SnGeSb2Te5 [No. 160] by rev-vdW-DF2 -> formation energy from the elements -0.1 eV atom⁻¹
lithium copper bromide LiCuBr2 [No. 31] by GGA-PBE (remark: doubtful: it includes the strain energy of another functional's geometry) -> formation energy from the elements -1.0 eV atom⁻¹
rock-salt NaI by PBE+D3(BJ) -> formation energy from the elements -1.5 eV atom⁻¹ [measured: formation enthalpy -288 kJ/mol (298 K)]
scandium indium yttrium nitride ScInYN3 [No. 164] by PET-OMAD-S (machine-learned potential) -> formation energy from the elements -1.2 eV atom⁻¹